{"formula": "K₂TaRuO₆", "sg": "#225", "xc": "PBEsol+DMFT", "remark": "not the ground state", "highest long-lived on-site d-electron moment in the paramagnetic (PM) phase [Bohr magnetons]": 2.235, "maximum instantaneous local moment of a d shell [Bohr magnetons]": 2.582}
{"formula": "BeCu₂GeSe₄", "sg": "#121", "xc": "DFT-PBEsol", "formation enthalpy [eV/atom]": -0.34}
{"formula": "BaSrCu3O5", "sg": "Amm2", "case": "-1% biaxial strain in the (001) plane", "xc": "r2SCAN+rVV10", "D(E) averaged from about 0.2 eV below to about 0.2 eV above EF [states/eV per atom]": 0.317, "strain-induced change in total energy [meV per atom]": 1.488, "average in-plane normal stress (+ tensile, − compressive) [GPa]": -1.694}
{"formula": "BaBe₂P₂", "sg": "#139", "xc": "MACE-MPA-0 (machine-learned potential)", "lowest Γ-point phonon frequency excluding acoustic modes (imaginary reported as negative) [cm⁻¹]": 108.0}